Formula	Space group	System	Theory	Remark	E_surf [J m-2]	expt.
FeAs2	Pnnm	(100) surface, 7.9 Å film	LDA	doubtful: it includes the strain energy of another functional's geometry	2.45	-
InGa2P3 (110)	No. 36	film thickness 11.7 Å	PBEsol+D3	doubtful: it includes the strain energy of another functional's geometry	0.85	-
corundum-type Ti2O3	R-3c	(0001) surface, 7.0 Å film	r2SCAN	doubtful: it includes the strain energy of another functional's geometry	1.84	-
ordered Zr0.5Hf0.5C (10-10)	No. 166	film thickness 5.7 Å	r2SCAN	-	3.96	-
CaF2	Pmc21	(010) surface, 4.2 Å film	PET-MAD-S 1.6 (machine-learned potential)	-	0.72	CaF2 (Fm-3m): surface energy = 0.45 J/m² (298 K)
MgZn2Se3 (010)	No. 44	film thickness 18.3 Å	MACE-MPA-0 (machine-learned potential)	-	0.29	-
hcp Cu (0001)	No. 194	film thickness 4.1 Å	r2SCAN	-	1.53	Cu (Fm-3m): mean surface energy = 1.75 J/m² (in ultra high vacuum or helium)
YIn2N3 (010)	No. 71	film thickness 7.2 Å	PW91	doubtful: it includes the strain energy of another functional's geometry	0.72	-
ordered Sr0.5Ca0.5F2 (101)	No. 123	film thickness 6.5 Å	PBEsol	-	0.37	-
Nowotny–Juza LiCdAs (110)	-	film thickness 8.9 Å	PBEsol	doubtful: it includes the strain energy of another functional's geometry	0.64	-
Al2PSb	R3m	(11-20) surface, 8.2 Å film	PBEsol	-	0.62	-
WC-type WN (11-20)	-	film thickness 14.4 Å	PBE	-	1.67	-
CaBe2Ge2 (100)	No. 129	film thickness 12.1 Å	PBE	-	0.87	-
ordered Ga0.5Al0.5N (11-20)	No. 156	film thickness 6.3 Å	LDA	doubtful: it includes the strain energy of another functional's geometry	2.37	-
rock-salt NaF (001)	No. 225	film thickness 6.8 Å	PBE	doubtful: it includes the strain energy of another functional's geometry	0.19	-
Li2O	Fm-3m	(111) surface, 15.9 Å film	r2SCAN	doubtful: it includes the strain energy of another functional's geometry	0.63	-